{"formula": "amorphous HfO₂ with 6.7×10¹⁴ OH/cm²", "case": "reaction O-H* + Y(MeCp)3 → O-Y(MeCp)2* + MeCpH (Y(MeCp)3 = tris(methylcyclopentadienyl)yttrium), 1.19 nm² surface unit cell", "xc": "r²SCAN+rVV10", "remark": "not checked against measurements; one patch of a glass that a learned potential made", "reaction energy (from the separated reactants to the separated products) [eV]": -1.79}
{"formula": "bare TiN(100) slab", "case": "reaction Ru(tmm)(CO)3 → Ru(tmm)(CO)2* + CO* (Ru(tmm)(CO)3 = tricarbonyl(trimethylenemethane)ruthenium) at a full inhibitor layer of methanesulfonic acid (bound by MeSO3H → CH3SO3* + ½ H2; 5.6 per nm²), surface cell area 1.78 nm², p = 10 Pa", "xc": "transition-state theory on rev-vdW-DF2//r²SCAN+rVV10", "remark": "not checked against measurements; a surface atom is drawn up, over an unknown barrier; from a constrained structure, not a true saddle; its electronic state is in doubt; with estimated vibrations", "log10 of the rate constant of the reaction from the adsorbed state in s⁻¹ (250 °C)": -47.7}